Computed values

Compound & System & Functional & r_min(Ni–Rh) measured from the solute [angstrom] & Q_Bader(Ni solute) [e] & Magnetic moment of the Ni solute (Hirshfeld) [μB] & Volume of the Voronoi polyhedron around the Ni solute [Å^3] \\
\hline
Ni at the Σ9 symmetric tilt grain boundary with [1-10] tilt axis and (114) habit plane in fcc Rh & solute at its minimum-energy site, area per solute 1.23 nm² & DFT (r2SCAN) & 2.52 & 0.23 & 0.68 & 13.2 \\